DFT results

SnNaS2 (space group R-3m) was studied in SevenNet-l3i5 (machine-learned potential), where its formation energy equals -0.69 eV/atom. Within PW91, a sheet of HfPtSe4 (remark: doubtful: it includes the strain energy of another functional's geometry) is found to have a formation energy of -0.81 eV/atom. CdZn4S5 (space group R3m) was studied in r2SCAN meta-GGA (remark: doubtful: it includes the strain energy of another functional's geometry), where its formation energy equals -0.94 eV/atom. Within SevenNet-l3i5 (machine-learned potential), a 2D form of SnZr3Ba4P4Cl4 is found to have a formation energy of -1.14 eV/atom. Within rev-vdW-DF2, 1T-PtSe2 (space group P-3m1) is found to have a formation energy of -0.37 eV/atom. Within r2SCAN+D3(BJ), SnHf2S6 (space group C2/m) is found to have a formation energy of -1.42 eV/atom. Within DFT (PBEsol), SnCSi (space group P3m1) is found to have a formation energy of 0.50 eV/atom. Within DFT (PBE), Lu5Sc3Te (space group P-62m) is found to have a formation energy of -0.25 eV/atom. Within r2SCAN meta-GGA, PtK2C2 (space group P-3m1) is found to have a formation energy of -0.23 eV/atom. Within PET-OMat-S (machine-learned potential), ZrTi2CN2 (space group I4mm) is found to have a formation energy of -1.48 eV/atom. Co2PdPtSiGe3 (space group Pm) was studied in MACE-MPA-0 (machine-learned potential), where its formation energy equals -0.41 eV/atom. Within r2SCAN+rVV10, CuLaSb2 (space group P4/nmm) (remark: doubtful: it includes the strain energy of another functional's geometry) is found to have a formation energy of -0.84 eV/atom. Within TPSS, WTi2VO8 (space group C222) (remark: doubtful: it includes the strain energy of another functional's geometry) is found to have a formation energy of -2.54 eV/atom. Within PET-OMat-S (machine-learned potential), MoWNb (space group Fmm2) is found to have a formation energy of -0.05 eV/atom. Within MACE-MPA-0 (machine-learned potential), ordered Sr0.5Ca0.5TiO3 (space group I-42m) is found to have a formation energy of -3.28 eV/atom. Within rev-vdW-DF2, a 2D form of PtSnS4 (space group P2/m) (1 layer) is found to have a formation energy of -0.42 eV/atom. Within PET-OMAD-S (machine-learned potential), Ta2Be (space group I4/mcm) is found to have a formation energy of -0.15 eV/atom. In the lab, MgCl2 (chloromagnesite, R-3m) shows a formation enthalpy of -153.28 kcal/mol. CdI2-type MgCl2 was studied in r2SCAN meta-GGA (remark: doubtful: it includes the strain energy of another functional's geometry), where its formation energy equals -2.15 eV/atom. In experiments on In3La (Pm-3m), the formation enthalpy is -49.94 kcal/mol (AuCu3 type, 298 K, DTA). Within DFT (PBEsol), In3La (space group Pm-3m) (remark: doubtful: it includes the strain energy of another functional's geometry) is found to have a formation energy of -0.52 eV/atom. Within r2SCAN+D3(BJ)-ATM, tetragonal ZrOS is found to have a formation energy of -2.86 eV/atom. Within r2SCAN+rVV10, BiSb5Se3Te6 (space group Cm) is found to have a formation energy of -0.22 eV/atom. Sc2Ge2Se5 (space group P-3m1) was studied in DFT-LDA (remark: doubtful: it includes the strain energy of another functional's geometry), where its formation energy equals -1.00 eV/atom. Cu3NiZn4 (space group I4/mmm) was studied in DFT (PBEsol), where its formation energy equals -0.14 eV/atom. NiAs-type CrTe was studied in DFT (PBE) (remark: doubtful: it includes the strain energy of another functional's geometry), where its formation energy equals -0.11 eV/atom.